Simulation summary

Calculations on an O atom (neighbours Ga at 1.83 Å (which has 4 O), Ga at 1.83 Å (4 O), In at 2.28 Å (6 O)) in amorphous InGaZnO4 of low density (5.24 g/cm³) (defect-free, quenched sample 7) with r2SCAN (remark: not checked against measurements; a learned potential made the glass) yield an initial-state O 1s binding energy relative to the average for oxygen in the defect-free film of 0.05 eV.